Calculated properties

Compound & System & Theory & Remark & Core-level Ru 3d5/2 binding energy (from the Fermi level, calibrated to one measured line) [eV] & Core-level Ru 3d5/2 binding-energy shift (relative to the substrate's own line) [eV] \\
\hline
Ru(0001)-p(2×2)-O (θ = 1/4, hcp sites) & surface Ru atom (bonded to O and 9 Ru, and to Ti of the adsorbate; 1.2 Å below the adsorbate-free surface's top heavy atom) beside reacted TiI4 (split into ITi (on O and Ru) and 3 × I (on Ru)), θ = 0.99 nm⁻² & PBEsol ΔSCF on r2SCAN+rVV10 geometries & its lab check passed, but had no case like this; other products may be lower & 279.90 & -0.10 \\